First-principles data

[DFT-r2SCAN] monolayer NbOBr₂ in the NbOI₂ structure, uniform polarization reversal at fixed lattice (remark: not checked against measurements): switching barrier = 26.00 meV per 8-atom cell